Calculated properties

| formula | space group | method | average volume per atom [Å³ per atom] |
|---|---|---|---|
| NbCrSe5 | P2_1/m | r²SCAN+rVV10 | 21.6 |
| Ti4Ga2NaKO12 | C2/c | r²SCAN+rVV10 | 12.6 |
| CrSi2O7 | C2 | r²SCAN | 15.4 |
| YMnB2 | Pnma | r²SCAN | 12.5 |